Nb<sub>3</sub>Pd(111) slab [Pm-3n, #223] | DFT (r2SCAN) | E<sub>vac</sub> − E<sub>F</sub>: 3.82 eV
TlCaZrF7 [Cmcm] | DFT (r2SCAN) | volume: 16.4 A^3/atom
InAl<sub>2</sub>P<sub>3</sub>(101) slab [Cc, #9] | DFT (r2SCAN) | surface energy per unit area: 0.93 J/m²
BaY<sub>2</sub>NiO<sub>5</sub> [Immm, #71] | DFT (r2SCAN) (remark: without scattering by spins) | BTE-calculated LTC along the a axis at 300 K using r2SCAN: 4.17 W m⁻¹ K⁻¹ | κ<sub>L</sub> along b at 300 K (r2SCAN, phonon BTE): 3.44 W m⁻¹ K⁻¹ | lattice thermal conductivity along the c axis at 300 K (BTE, r2SCAN): 2.71 W m⁻¹ K⁻¹ | isotopically pure average lattice thermal conductivity at 300 K (r2SCAN, BTE): 3.45 W m⁻¹ K⁻¹ | highest directional κ<sub>L</sub> at 300 K (r2SCAN): 4.17 W m⁻¹ K⁻¹